gaseous Sn(SiH3)4⁺, doublet, cation of: tetrakis(silyl)tin
functional: ωB97X-D3(BJ)
smallest tin–silicon internuclear separation (central atom to ligand): 2.542 Å
longest centre–ligand distance r_max(Sn–Si): 2.638 Å
smallest angle subtended at tin by two bonded silicon atoms: 72 deg
largest angle subtended at Sn by two Si atoms: 127 deg